O vacancy near the amorphous ZrO2/amorphous SiO2 interface, 2.7 Å into the amorphous SiO2 from interface 2, at a site bonded to 2 Si by hybrid DFT (HSE06) (remark: one site in one model; a metastable level; not converged with the cell's size; this method missed its lab check; includes rebonding) => vertical transition level relative to the a-ZrO2 valence band maximum, q = 0 → +1 0.10 eV, relaxation energy after the vertical transition from charge 0 to +1 2.29 eV, configuration-coordinate difference ΔQ between the +1 and 0 charge states 21.5 amu^½ Å
O vacancy near the amorphous ZrO2/amorphous Al2O3 interface, 0.6 Å into the amorphous ZrO2 from interface 1, at a site bonded to 3 Zr by hybrid DFT (HSE06) (remark: one site in one model; not converged with the cell's size; this method missed its lab check; includes rebonding) => vertical transition level relative to the a-ZrO2 valence band maximum, q = +1 → 0 5.07 eV, relaxation energy after the vertical transition from charge +1 to 0 1.05 eV, vertical transition level relative to the a-ZrO2 valence band maximum, q = 0 → +1 2.94 eV, relaxation energy after the vertical transition from charge 0 to +1 1.08 eV, configuration-coordinate difference ΔQ between the +1 and 0 charge states 12.4 amu^½ Å